{"compound": "ordered Pd2Ge0.5Si0.5", "space_group": "C2/m, #12", "method": "PBEsol", "mean Pd-site bond distance (CN = 10) [Å]": 2.709}
{"compound": "CrCdTe2", "space_group": "R3m", "method": "PBE", "ΔEf [eV/atom]": -0.13}